Simulation summary

## Ta2N in P-31m, r2SCAN structure
r2SCAN + spin-orbit coupling results
average Fermi velocity: 5.11 ×10⁵ m/s

## Pt5InAs in P4/mmm, r2SCAN structure
PBEsol results
average Fermi velocity: 7.08 ×10⁵ m/s

## RhGe$_4$ in P3$_1$21, structure optimized with r2SCAN
PBEsol results
average Fermi velocity: 3.58 ×10⁵ m/s

## Zr$_3$Cu$_4$Ge$_2$ in P-62m, structure optimized with r2SCAN
r2SCAN results
average Fermi velocity: 2.96 ×10⁵ m/s

## CaZnSn in P6$_3$/mmc, structure optimized with r2SCAN
r2SCAN + spin-orbit coupling results
average Fermi velocity: 5.49 ×10⁵ m/s

## Ta$_2$Se in P4/nmm, structure optimized with r2SCAN
HSE06 results
remark: without dispersion, so weakly bound layers or chains may lie too far apart
average Fermi velocity: 3.65 ×10⁵ m/s

## CaCdPb in P-62m, structure optimized with r2SCAN
r2SCAN results
average Fermi velocity: 5.28 ×10⁵ m/s

## Li2AgSn in F-43m, r2SCAN structure
r2SCAN + spin-orbit coupling results
average Fermi velocity: 10.5 ×10⁵ m/s

## CaZn$_5$ in P6/mmm, structure optimized with r2SCAN
LAK results
average Fermi velocity: 9.78 ×10⁵ m/s

## Ba$_5$Pb$_3$ in I4/mcm, structure optimized with r2SCAN
PBEsol results
remark: the structure isn't fully relaxed
average Fermi velocity: 3.16 ×10⁵ m/s

## HfNiAl in P-62m, r2SCAN structure
r2SCAN + spin-orbit coupling results
average Fermi velocity: 4.36 ×10⁵ m/s

## MnP-type MoAs in Pnma, r2SCAN structure, axes b < a < c
LAK results
average Fermi velocity: 3.75 ×10⁵ m/s

## Zr2NiAs2 in P63/mmc, r2SCAN structure
PBEsol results
average Fermi velocity: 4.84 ×10⁵ m/s

## Pd$_2$Zn in Pnma, r2SCAN-relaxed structure, b < a < c
LAK results
average Fermi velocity: 8.02 ×10⁵ m/s

## Y2Ni12As7 in P-6, r2SCAN structure
r2SCAN results
average Fermi velocity: 2.21 ×10⁵ m/s

## delta-yttrium dihydride in Fm-3m, structure optimized with r2SCAN
HSE06 results
average Fermi velocity: 7.96 ×10⁵ m/s

## YNiGe$_3$ in Cmmm, at the r2SCAN equilibrium geometry, lattice constants ordered a < c < b
r2SCAN results
average Fermi velocity: 7.45 ×10⁵ m/s

## ordered ZrSb$_{0.5}$P$_{0.5}$ in P6$_3$/mmc, structure optimized with r2SCAN
LAK results
average Fermi velocity: 4.95 ×10⁵ m/s

## HfCoAs in Pnma, r2SCAN-relaxed structure, b < a < c
r2SCAN results
remark: its Fermi surface is small, so slight doping could change this greatly
average Fermi velocity: 2.56 ×10⁵ m/s

## Sr3Sn5 in Cmcm, r2SCAN structure, axes b < a < c
PBEsol results
average Fermi velocity: 4.74 ×10⁵ m/s

## Ba$_7$Al$_{13}$ in P-3m1, structure optimized with r2SCAN
r2SCAN + spin-orbit coupling results
average Fermi velocity: 5.78 ×10⁵ m/s

## K$_2$Cu$_5$Te$_5$ in Cmcm, r²SCAN geometry, a < b < c setting
HSE06 results
remark: without dispersion, so weakly bound layers or chains may lie too far apart
average Fermi velocity: 6.79 ×10⁵ m/s

## La$_4$C$_2$Br$_5$ in Immm, r²SCAN geometry, a < b < c setting
PBEsol results
remark: without dispersion, so weakly bound layers or chains may lie too far apart
average Fermi velocity: 4.13 ×10⁵ m/s

## BaCu2As2 in I4/mmm, r2SCAN structure
r2SCAN + spin-orbit coupling results
average Fermi velocity: 5.68 ×10⁵ m/s

## LaPdIn2 in Cmcm, r2SCAN structure, axes a < c < b
r2SCAN results
average Fermi velocity: 3.90 ×10⁵ m/s

## V$_3$GeC in Cmcm, at the r2SCAN equilibrium geometry, lattice constants ordered a < c < b
r2SCAN + spin-orbit coupling results
average Fermi velocity: 2.93 ×10⁵ m/s

## HfPdGe in P21/m, r2SCAN structure, axes b < a < c
HSE06 results
average Fermi velocity: 3.72 ×10⁵ m/s

## YPtGe in Pnma, r2SCAN-relaxed structure, b < a < c
r2SCAN results
average Fermi velocity: 5.97 ×10⁵ m/s

## CaAu$_4$Cd$_2$ in I4/mmm, structure optimized with r2SCAN
PBEsol results
average Fermi velocity: 9.59 ×10⁵ m/s

## Ni3In2S2 in R-3m, r2SCAN structure
LAK results
average Fermi velocity: 4.82 ×10⁵ m/s

## Pd$_2$Tl in Pnma, r2SCAN-relaxed structure, b < a < c
r2SCAN results
average Fermi velocity: 6.76 ×10⁵ m/s

## CsCl-type ZrOs, structure optimized with r2SCAN
r2SCAN + spin-orbit coupling results
average Fermi velocity: 8.77 ×10⁵ m/s